Simulation summary

Task: estimate the PBE0-D3(BJ) on r²SCAN+rVV10 geometries result for the reaction Al-N + H2 → Al-H + H-N of one molecule with one Al-N bond in amorphous AlN (at one 1.97 Å bond picked as typical, with the attacked Al bonded to 4 N, and the leaving N to 4 Al at angles of 89°, 107° and 112° to the bond) (remark: not checked against measurements; a learned potential made the glass; the search is unsure in glasses with a metal).
Answer: insertion energy of the intact molecule from the gas phase to a site beside the bond in the empty glass 1.07 eV

Task: estimate the PBE0-D3(BJ) on r²SCAN+rVV10 geometries result for the reaction Si-O + H2O → Si-OH + H-O of one molecule with one Si-O bond in amorphous phase of Si2N2O (site selected as typical, Si–O distance 1.64 Å, first shell of 1 O and 3 N for the attacked Si and 2 Si for the leaving O, Si–O–Si = 128°) (remark: not checked against measurements; a learned potential made the glass).
Answer: insertion energy of the intact molecule from the gas phase to a site beside the bond in the empty glass -0.11 eV

Q: What does r²SCAN on r²SCAN+rVV10 geometries give for the reaction Si-C + CH3OH → Si-OCH3 + H-C of one molecule with one Si-C bond in hydrogenated amorphous silicon carbonitride (SiCN:H) with 39% H (modelled as Si36N22C28H54) (at one 1.96 Å bond picked for a low transition state, with the attacked Si bonded to 1 N and 3 C, and the leaving C to 1 H and 3 Si at angles of 102°, 111° and 121° to the bond) (remark: not checked against measurements; the glass is a bond-switching model)?
A: The insertion energy of the intact molecule from the gas phase to a site beside the bond in the empty glass is 0.10 eV.

Task: estimate the r²SCAN+rVV10 result for the reaction Si-N + HF → Si-F + H-N of one molecule with one Si-N bond in amorphous SiOCN with 11 at.% H (Si40O40N18C10H14 model) (for one 1.73 Å bond between the attacked Si (bound to 3 O, 1 N) and the leaving N (bound to 1 H, 2 Si, at 116° and 116° to the bond), selected for a low-energy transition state) (remark: not checked against measurements; the glass is a bond-switching model).
Answer: insertion energy of the intact molecule from the gas phase to a site beside the bond in the empty glass -0.83 eV

Task: estimate the r²SCAN on r²SCAN+rVV10 geometries result for the reaction Si-CH3 + HCl → Si-Cl + CH4 of one molecule with one Si-CH3 bond in low-k organosilicate glass (SiCOH) with a 2:3 CH3:Si ratio (Si27C18O45H54 supercell) (attack on Si bonded to 3 O and 1 C, cleaving one typical 1.85 Å bond to C that carries 3 H and 1 Si, at 108°, 112° and 113° to that bond) (remark: not checked against measurements; the glass is a bond-switching model).
Answer: insertion energy of the intact molecule from the gas phase to a site beside the bond in the empty glass -0.17 eV

Task: estimate the r²SCAN+rVV10 result for the reaction Si-N + H2O → Si-OH + H-N of one molecule with one Si-N bond in amorphous Hf2Si2O5N2 (at one 1.7 Å bond picked as typical, with the attacked Si bonded to 2 O and 2 N, and the leaving N to 3 Si at angles of 122° and 123° to the bond) (remark: not checked against measurements; a learned potential made the glass; other bonds change too; the search is unsure in glasses with a metal).
Answer: insertion energy of the intact molecule from the gas phase to a site beside the bond in the empty glass -1.52 eV

Q: What does r²SCAN+rVV10 give for the reaction P=O + NH3 → P(NH2)-OH of one molecule with one P=O bond in phosphosilicate glass with one P to eight Si (modelled as Si32P4O74) (at one 1.46 Å bond picked as typical, with the attacked P bonded to O at 1.46, O at 1.55, O at 1.57 and O at 1.58 Å, and the double bond's O to 1 P) (remark: not checked against measurements; the glass is a bond-switching model; other bonds change too)?
A: The insertion energy of the intact molecule from the gas phase to a site beside the bond in the empty glass is -0.15 eV.

Task: estimate the r²SCAN on r²SCAN+rVV10 geometries result for the reaction Si-N + H2O → Si-OH + H-N of one molecule with one Si-N bond in amorphous silicon nitride with 20 at.% incorporated H (SiN:H, simulated as Si44N62H26) (at one 1.79 Å bond picked for a low transition state and for a low product, with the attacked Si bonded to 1 H and 3 N, and the leaving N to 1 H and 2 Si at angles of 109° and 136° to the bond) (remark: not checked against measurements; the glass is a bond-switching model; includes a lasting rearrangement of the glass).
Answer: insertion energy of the intact molecule from the gas phase to a site beside the bond in the empty glass -0.50 eV

Q: What does PBE0-D3(BJ) on r²SCAN+rVV10 geometries give for the reaction Si-H + H2 → Si-H + H2 of one molecule with one Si-H bond in amorphous hydrogenated silicon carbide (a-SiC:H) containing 42 at.% hydrogen (Si40C44H60 model) (one 1.48 Å bond taken as typical, bond lengths at the attacked Si: 1.48 Å to H and 1.85, 1.87, 1.89 Å to C, outgoing H attached to 1 Si) (remark: not checked against measurements; the glass is a bond-switching model)?
A: The insertion energy of the intact molecule from the gas phase to a site beside the bond in the empty glass is -0.14 eV.

Q: What does r²SCAN+rVV10 give for the reaction Al-O + H2 → Al-H + H-O of one molecule with one Al-O bond in amorphous Al2O3 (at one 1.83 Å bond picked as typical, with the attacked Al bonded to 5 O, and the leaving O to 3 Al at angles of 98° and 107° to the bond) (remark: not checked against measurements; a learned potential made the glass; the search is unsure in glasses with a metal)?
A: The insertion energy of the intact molecule from the gas phase to a site beside the bond in the empty glass is 1.14 eV.

Q: What does r²SCAN+rVV10 give for the reaction Si-O + H2 → Si-H + H-O of one molecule with one Si-O bond in amorphous SiO2 containing one OH for every six silicon atoms (simulated as Si36O75H6) (one bond selected for low E_product, r = 1.63 Å, θ(Si–O–Si) = 125°, nearest neighbors of attacked Si: 4 O, of leaving O: 2 Si) (remark: not checked against measurements; the glass is a bond-switching model)?
A: The insertion energy of the intact molecule from the gas phase to a site beside the bond in the empty glass is 0.18 eV.

Q: What does r²SCAN+rVV10 give for the reaction Si-O + HF → Si-F + H-O of one molecule with one Si-O bond in Si28B6P4O75 model of BPSG with three B and two P for every 14 Si (single site chosen for a low-energy product: bond length 1.61 Å, Si under attack bound to 4 O, departing O bound to 1 B and 1 Si with a bond angle of 130°) (remark: not checked against measurements; the glass is a bond-switching model)?
A: The insertion energy of the intact molecule from the gas phase to a site beside the bond in the empty glass is -0.34 eV.